Simulation summary

Q: What does r²SCAN give for a free-standing 0.9 nm thick (110) film of W (space group Im-3m) (4 atomic layers) (remark: not checked against measurements)?
A: The excess energy over the bulk crystal (0 K) is 0.783 eV/atom and the excess energy per nominal surface area (0 K) is 3.53 J/m².

Task: estimate the HSE06 on r2SCAN geometries result for an O atom (bonded to 1 In and 2 Ga; 2.62 Å from the defect) at interstitial H (charge -1; as a hydroxyl; nearest metals Ga at 2.5 Å, Ga at 2.5 Å, Ga at 2.5 Å, In at 2.5 Å and Ga at 3.1 Å) in amorphous In-Ga-O with In:Ga = 1:1 (remark: such values missed their lab check; a learned potential made the glass; metals trap two of the electrons, and in HSE06 such forms are almost never as stable as charge +1; includes a lasting rearrangement of the glass).
Answer: quadrupole coupling C_Q of ¹⁷O 3.29 MHz

Task: estimate the CCSD(T)//ωB97X-D3(BJ) result for the polar dissociation of an isolated TiOF molecule to TiO⁺ and F⁻ by electron impact (remark: not checked against measurements; some of this molecule's thresholds have a large triples correction).
Answer: thermochemical threshold energy at 0 K 9.42 eV

Task: estimate the rev-vdW-DF2 result for an adlayer of dmap on Cu(111) (1.41 nm² cell, dmap: 1-dimethylamino-2-propoxide) (remark: not checked against measurements; the surface itself rearranges; a forced packing, past saturation).
Answer: mean formation energy per adsorbate (5.7 per nm², against CH4(g), H2O(g), NH3(g) and H2(g)) 5.55 eV

Task: estimate the harmonic transition-state theory on RPBE//rev-vdW-DF2 result for the formation of 2 H* from surface-bound H2 on the (110) facet of Mo with CH2CHCH2 already adsorbed at an areal density of 2.7 nm⁻² (A = 1.12 nm²).
Answer: log10 of the forward rate constant in s⁻¹ (200 °C) 13.0, log10 of the forward rate constant in s⁻¹ (300 °C) 13.1, log10 of the forward rate constant in s⁻¹ (400 °C) 13.1, log10 of the backward rate constant in s⁻¹ (300 °C, per site at unit coverages) 5.0 and log10 of the reaction probability per collision from the gas (300 °C, if the layer doesn't block it) -0.4

Task: estimate the r²SCAN result for a nearest-neighbor V_N–H_i pair in wurtzite aluminium nitride (space group P6_3mc) (charge state +2) (remark: such values missed their lab check, which had only other elements; the H fills the vacancy).
Answer: initial-state Al 2p binding-energy shift from the perfect crystal (mean over 3 atoms 2.0 Å from the defect's centre) 1.69 eV, initial-state Al 2p binding-energy shift from the perfect crystal (one atom 2.6 Å from the defect's centre) 1.49 eV and initial-state Al 2p binding-energy shift from the perfect crystal (one atom 3.0 Å from the defect's centre) 0.91 eV

Task: estimate the r2SCAN+rVV10 result for W(CO)6 on unpassivated, bare Co(0001) (adsorbed as the whole molecule, 1.19 per square nanometre) (remark: this method missed its lab check; at best metastable, as a reacted form is lower in r2SCAN+rVV10).
Answer: adsorption energy (negative if bound) -2.64 eV

Q: What does RPBE//rev-vdW-DF2 give for SiO on Ir(111) (remark: the same calculation in rev-vdW-DF2 missed its lab check)?
A: The adsorption energy (negative if bound) is -2.55 eV and the formation energy (against H2O(g), SiH4(g) and H2(g)) is -1.19 eV.

Q: What does LAK on r2SCAN geometries give for an In atom (with a share of the trapped electrons; neighbours O at 2.18, 2.21, 2.24 and 2.30 Å; nearest metal Zn at 2.70 Å; 3.6 Å from the defect) at interstitial H (charge -1; as a hydroxyl; nearest metals Zn at 2.3 Å, Zn at 2.4 Å, Zn at 2.5 Å, Zn at 2.7 Å and Zn at 2.9 Å) in amorphous In-Zn-O with In:Zn = 1:3 (remark: such values missed their lab check, which had only other elements; a learned potential made the glass; it may ionize in a larger cell; metals trap two of the electrons, and in HSE06 such forms are almost never as stable as charge +1; includes a lasting rearrangement of the glass)?
A: The quadrupole coupling C_Q of ¹¹⁵In is -127 MHz and the field-gradient asymmetry η is 0.84.

Q: What does LAK on r2SCAN geometries give for a Ga atom (bonded to 5 O at 1.87 to 2.00 Å) (the higher in coupling of 2 such) in amorphous In-Ga-Zn oxide (In:Ga:Zn = 1:3:2) (defect-free, quenched sample 7) (remark: such values missed their lab check; a learned potential made the glass)?
A: The quadrupole coupling C_Q of ⁷¹Ga is -7.4 MHz.

Q: What does scalar-relativistic Hartree-Fock give for an isolated system of one neutral aluminum atom and one neutral argon atom (lowest-lying state found, measured from the free-atom dissociation limit) (remark: not checked against measurements)?
A: The interaction energy (0.125 Å apart) is 11721.1 eV, the interaction energy (0.15 Å apart) is 8570.4 eV, the interaction energy (0.2 Å apart) is 4965.5 eV, the interaction energy (0.25 Å apart) is 3124.1 eV, the interaction energy (0.3 Å apart) is 2116.0 eV and the interaction energy (0.35 Å apart) is 1526.9 eV.

Q: What does ωB97M-V/SMD//B3LYP-D4 give for the aqueous cleavage of the Si-O bond of Si(OCH3)2(CH=CH2)-OCH3 by OH⁻ (explicit solvation by 3 further H2O, 1 mol dm⁻³ etchant, by an associative mechanism) (remark: this method missed its lab check)?
A: The Gibbs energy of the reactant complex relative to the separated reactants (25 °C) is 33.8 kJ/mol, the Gibbs energy of the first transition state relative to the separated reactants (Si-O forms, 25 °C) is 69.3 kJ/mol, the Gibbs energy of the intermediate relative to the separated reactants (adduct, 25 °C) is 20.0 kJ/mol, the Gibbs energy of the second transition state relative to the separated reactants (Si-O breaks and H transfer, 25 °C) is 40.6 kJ/mol and the Gibbs energy of the product complex relative to the separated reactants (25 °C) is -15.2 kJ/mol.

Q: What does LAK on r2SCAN geometries give for an O atom (bonded to 2 Ga and 1 Zn; 3.52 Å from the defect) at interstitial H (charge -1; as a hydroxyl; nearest metals Zn at 2.5 Å, Ga at 2.5 Å, In at 2.7 Å, Ga at 2.8 Å and Ga at 2.8 Å) in amorphous In-Ga-Zn oxide (In:Ga:Zn = 2:2:1) (remark: such values missed their lab check; a learned potential made the glass; metals trap two of the electrons, and in HSE06 such forms are almost never as stable as charge +1)?
A: The quadrupole coupling C_Q of ¹⁷O is 4.43 MHz.

Task: estimate the r2SCAN+rVV10 result for the reaction Hf-O + CH3OH → Hf-OCH3 + H-O of one molecule with one Hf-O bond in HfO2 in the amorphous state (at one 2.4 Å bond picked for a low transition state, with the attacked Hf bonded to 6 O, and the leaving O to 4 Hf at angles of 88°, 122° and 132° to the bond, with the molecule beside it, before it reacts) (remark: a learned potential made the glass; other bonds change too).
Answer: Bader charge of the attacked Hf 2.67 e, Bader charge of the leaving O -1.35 e, Bader charge of the molecule's O -1.25 e and Bader charge of the transferred H 0.65 e

Q: What does ωB97M-V/SMD//B3LYP-D4 with no outer waters give for the monocation [In(SO4)(H2O)5]⁺ in water solution (octahedral, singlet, ligand bound by 1 sulfuryl O; ligand, in any protonation state: sulfate)?
A: The HOMO energy is -10.238 eV, the LUMO energy (may be a diffuse state) is -0.027 eV, the continuum solvation energy is -640.6 kJ/mol and the dipole moment (about the center of mass) is 31.55 D.

Q: What does HSE06 on r2SCAN geometries give for an In atom (neighbours O at 2.06, 2.08, 2.11, 2.14 and 2.17 Å; nearest metal Ga at 3.07 Å; 3.7 Å from the defect) at an O vacancy (charge +1; the missing O was bonded to 1 In, 2 Ga and 1 Zn; nearest metals Ga at 1.8 Å, Zn at 2.1 Å, In at 2.3 Å, Ga at 2.3 Å and Ga at 3.4 Å) in InGaZnO4 in the amorphous state (remark: not checked against measurements; a learned potential made the glass; it may ionize in a larger cell; this method's Ga and In couplings were 30 to 70% too small in two measured radicals; the isotropic part lacks core polarization; this form is never the stable one in HSE06)?
A: The isotropic ¹¹⁵In hyperfine coupling is 74.4 MHz, the principal ¹¹⁵In hyperfine value (smallest in size) is 73.8 MHz, the principal ¹¹⁵In hyperfine value (middle in size) is 74.2 MHz and the principal ¹¹⁵In hyperfine value (largest in size) is 75.2 MHz.

Q: What does RPBE//rev-vdW-DF2 give for chain-C6(ad) → CCCC(ad) + C2(ad) on the Si termination of CoSi2(111) (chain-C6: a chain of bare carbon atoms) (remark: the surface itself rearranges)?
A: The activation barrier from the adsorbed reactant is 1.01 eV.

Q: What does B2GP-PLYP-D3(BJ)//ωB97X-D3(BJ) give for the gas-phase dissociative ionization e⁻ + CF3C≡CH → CF2CCH⁺ + F + 2 e⁻ (parent molecule: 3,3,3-trifluoropropyne) (remark: this method's mean absolute error is over its lab check's limit)?
A: The thermochemical threshold energy at 0 K is 13.03 eV.

Task: estimate the r²SCAN result for the point defect Mn_Si in 4H-carborundum (Si(h) site, total magnetization 2 μ_B (q = +1) and 3 μ_B (q = 0)) (remark: such values missed their lab check).
Answer: emission width at 0 K (electron capture at charge +1) 0.40 eV and emission width at 0 K (hole capture at charge 0) 0.38 eV

Q: What does optB88-vdW//r2SCAN+rVV10 give for the reaction O-H* + Ru(tmm)(CO)3 → O-Ru(CO)3(tmm·H)* (Ru(tmm)(CO)3 = tricarbonyl(trimethylenemethane)ruthenium) at a full inhibitor layer of 1,2,4-triazole (bound by triazole + OH* → C2H2N3* + H2O; 3.4 per nm²), less one molecule per cell, on amorphous SiO2 with 4.1 OH/nm² (supercell area of 1.45 nm²) (remark: not checked against measurements; one patch of a glass that a learned potential made; the slab has a lower form)?
A: The transition-state energy (relative to the separated reactants) is 0.58 eV, the activation barrier (from the adsorbed state) is 1.43 eV, the shift of the transition-state energy by the inhibitor (inhibited less uninhibited surface, each at its best site) is 0.68 eV and the reaction energy (from the separated reactants to the adsorbed products) is -0.68 eV.

Q: What does rev-vdW-DF2//r2SCAN+rVV10 give for the etch step (*N)3SiF + COF2(g) → (*N)2SiF2 + *N(COF) (COF2 breaking the Si-N back bond) on F/NH-terminated a-Si3N4 (4.3 F/nm², 4.3 NH/nm²) (site: Si, initial bonds: F 1.58 Å, N 1.73 Å, N 1.77 Å, N 1.80 Å, bond broken: 1.77 Å, cell area: 1.16 nm²) (remark: r2SCAN+rVV10 missed its lab check on barriers; its edge-sharing tetrahedra may be unusually reactive; one patch of a glass that a learned potential made; one site of one small amorphous model; the surface is metastable, as it has a lower form)?
A: The activation barrier (from the adsorbed state) is 1.03 eV, the transition-state energy (relative to the separated reactants) is 0.55 eV, the reverse barrier is 1.68 eV and the overall barrier (largest rise from any state to a later one) is 1.03 eV.

Task: estimate the ωB97X-D3(BJ) result for gaseous As(OMe)3⁻ (doublet, anion of: trimethoxyarsine) (remark: the ion is at best metastable).
Answer: zero-point energy 3.346 eV

Q: What does transition-state theory on optB88-vdW//r2SCAN+rVV10 give for tricarbonyl(trimethylenemethane)ruthenium adsorbed on a full inhibitor layer of 1,2,4-triazole (bound by triazole → C2H3N3*; 3.8 per nm²), less one molecule per cell, on bare Ru(0001) (1.57 nm² cell, gas at 10 Pa) (remark: not checked against measurements; it binds more strongly between the inhibitors; with estimated vibrations)?
A: The log10 of the equilibrium fractional coverage by the intact molecule, ignoring reactions (250 °C) is -5.6.

Task: estimate the LDA result for polar orthorhombic (Pca21) HfO2 with La on 6.25% of the cation sites and compensating vacancies on 1.56% of the O sites (stress-free, one quasi-random Hf30La2O63 cell).
Answer: mean static permittivity (at fixed strain) 22.0, static permittivity along the long axis a (at fixed strain) 19.8, static permittivity along b (at fixed strain) 23.6 and static permittivity along the polar axis c (at fixed strain) 22.6

Q: What does r²SCAN give for a Zn atom (bonded to 4 O; 2.86 Å from the defect) at an O vacancy holding two H (charge 0; as two H on metals; the missing O was bonded to 4 In and 1 Zn; nearest metals Zn at 1.7 Å, In at 2.4 Å, In at 2.6 Å, In at 2.7 Å and In at 2.7 Å) in amorphous In-Zn-O with In:Zn = 5:1 (remark: such values missed their lab check; a learned potential made the glass)?
A: The quadrupole coupling C_Q of ⁶⁷Zn is -21.1 MHz and the field-gradient asymmetry η is 0.78.

Task: estimate the r²SCAN result for a Si dangling bond (backed by two Si and one Ge, a model of the Pb1 centre) near the interface of SiO2 on strained Si0.5Ge0.5(001), lattice-matched in-plane to Si (1.0 Å into the Si0.5Ge0.5 from interface 1, total charge +1, reaction: Si-H + H on an anion → bare Si + H2) (remark: one path at one site in one model; the products have a lower arrangement; a lower spin state wasn't relaxed; the same calculation in HSE06 missed its lab check).
Answer: energy of the final state relative to the neutral dangling bond alone, H2 in the gas and a hole at the valence edge of Si0.5Ge0.5 0.51 eV

Task: estimate the r2SCAN-D4/SMD//B3LYP-D4 result for the aqueous cleavage of the Si-F bond of Si(OSiH3)2(OH)-F (a cluster model of fluorinated SiO2) by OH⁻ (3 additional explicit water molecules, 1 M etchant, associative pathway, not the lowest path found) (remark: this method missed its lab check).
Answer: Gibbs energy barrier at 25 °C (largest rise from the reactants or any minimum reached first) 60.0 kJ/mol

Q: What does PBE0-D3(BJ)//ωB97X-D3(BJ) give for the gas-phase dissociative ionization e⁻ + iPrCpH → C5H5⁺ (SMILES [C]1=CC=CC1) + iPr + 2 e⁻ (parent molecule: 1-isopropylcyclopentadiene) (remark: a ground state's spin is unsure)?
A: The thermochemical threshold energy at 0 K is 12.69 eV.

Q: What does PBE0-D3(BJ)//ωB97X-D3(BJ) give for gaseous MoCl3I (name: trichloroiodomolybdenum) (remark: not checked against measurements)?
A: The vertical ionization energy is 8.57 eV, the adiabatic ionization energy is 8.49 eV and the adiabatic electron affinity is 2.77 eV.

Q: What does B3LYP-D4/C-PCM give for the first intermediate in the aqueous cleavage of the Si-O bond of Si(OH)3-OGe(OH)3 (a cluster model of SiGe's oxide) by water (helped by H3PO4) (3 further explicit waters, etchant at 1 mol/L, associative path; at this point: adduct)?
A: The Si-O distance (bond to the leaving group) is 1.641 Å.

Q: What does r2SCAN+rVV10 give for one NH3 molecule in Si44N62H26 model of a-SiN:H with 20% hydrogen content (remark: not checked against measurements; the glass is a bond-switching model; for the intact gas, which may also react with the glass; in some cells a lower path may be missing, or counted from a lower form of the glass)?
A: The barrier to diffusion (highest point of the easiest path through the glass, relative to the lowest site, median over 5 cells) is 2.58 eV and the barrier to diffusion with zero-point energy (highest point of the easiest path through the glass, relative to the lowest site, median over 5 cells) is 2.55 eV.

Task: estimate the r2SCAN+rVV10 result for polar orthorhombic Hf0.5Zr0.5O2 (space group Pca2₁) ((011) film, biaxial strain ε = -2%, one quasi-random cation arrangement in a Hf16Zr16O64 cell) (remark: not checked against measurements).
Answer: mean static permittivity (at fixed strain) 21.9, static permittivity normal to the film (at fixed strain) 23.7, mean optical permittivity 4.91, static permittivity along the long axis a (at fixed strain) 18.8, static permittivity along b (at fixed strain) 23.9 and static permittivity along the polar axis c (at fixed strain) 23.0